wurtzite GaN with Li on 4.17% of the cation sites and Nb on 4.17% of the cation sites, stress-free, one quasi-random Ga44Li2Nb2N48 cell; r2SCAN+rVV10; mean qB(Li): 0.88 e